Simulation summary

1. monoclinic HfO2, (H_i + O_i) complex, net spin moment: 1 μB for charge 0, 0 μB for charge -1: DD-r2SCAN (remark: one charge is never the lowest (negative U); such values missed their lab check) E_rel (q = 0, from the q = -1 geometry) 1.53 eV, electron–phonon coupling strength (Huang–Rhys factor) in charge state 0, from the geometry of charge state -1 45, effective harmonic phonon energy of the q = 0 potential energy curve in the 0/-1 configuration coordinate diagram 30 meV, E_rel (q = -1, from the q = 0 geometry) 1.79 eV, electron–phonon coupling strength (Huang–Rhys factor) in charge state -1, from the geometry of charge state 0 52, effective harmonic phonon energy of the q = -1 potential energy curve in the 0/-1 configuration coordinate diagram 31 meV